Calculated properties

Within HSE, CaAgTeF (space group P4/nmm) (+0.5% uniaxial strain along [001]) is found to have a mean transverse strain of -0.151 %. KAsF$_4$ (space group Pmn2$_1$) was studied in GGA-PBEsol, where its mean electron mass equals 1.51 electron masses. Within MACE-MPA-0 (machine-learned potential), Ti2MoPt (space group P4/mmm) is found to have a volume of 15.8 Å³ per atom. Within HSE, Sr2CoAl (space group R3m) is found to have a bulk modulus of 26 GPa.